Calculated properties

With HSE06 on r²SCAN geometries, we obtain for W interstitial in a-GeSe (total charge +1, sample mean over the set of cells) (remark: not checked against measurements; a learned potential made the glass; a saddle is unconfirmed; a lower path may be missing) a diffusion barrier for 10 Å of travel starting at the global-minimum site of 4.34 eV. Calculations on gaseous PdCp(OH) (name: (cyclopentadienyl)(hydroxo)palladium) with G0W0@ωB97X-D3(BJ)//ωB97X-D3(BJ) (remark: not checked against measurements; a ground state's spin is unsure) yield an IE of occupied level 13, numbered from the top with degenerate levels merged of 13.5 eV, an IE of occupied level 14, numbered from the top with degenerate levels merged of 13.7 eV, an IE of occupied level 15, numbered from the top with degenerate levels merged of 14.2 eV, an IE of occupied level 16, numbered from the top with degenerate levels merged of 14.4 eV, an IE of occupied level 17, numbered from the top with degenerate levels merged of 15.2 eV and an IE of occupied level 18, numbered from the top with degenerate levels merged of 18.0 eV. Calculations on the prereaction complex for gas-phase formation of GaF₃ and C₂H₆ from Ga(C₂H₅)F₂ and HF by protonolysis (S = 0) with PW6B95-D3(BJ)//ωB97X-D3(BJ) (remark: not checked against measurements) yield an enthalpy at 298 K with respect to the infinitely separated reactants of -44.3 kJ/mol. With DD-PBE0 on HSE06 geometries, we obtain for a magnesium-for-hafnium substitution next to a carbon-for-oxygen substitution in HfO₂ (Pca2₁) (charge +1, spin 1/2, on the O site with 3 Hf at a mean 2.10 Å, about C1 symmetry, nucleus: Mg with 6 O at 1.96 to 2.34 Å and 1 C at 2.22 Å, part of the defect, 2.22 Å from the atom with the most spin) (remark: the electron may be partly the host's own) a Voronoi spin population of the atom of 0.022 electrons.